compound; space group; theory; remark; top optical phonon [cm⁻¹]
orthorhombic La₂AlSi; No. 38; PET-OMat-S (machine-learned potential); without LO-TO splitting; 323
trigonal ordered In₀.₅Ga₀.₅As; No. 156; optB88-vdW; without LO-TO splitting; 235
Ir3Mg4; R-3m; DFT (PBEsol); without LO-TO splitting; 343
Hf2WCr2Mo; C2/m; MACE-MPA-0 (machine-learned potential); without LO-TO splitting; 267